Calculated properties

Calculations on Hf2NS2 in R-3m with r²SCAN yield a formation enthalpy of -1.74 eV per atom.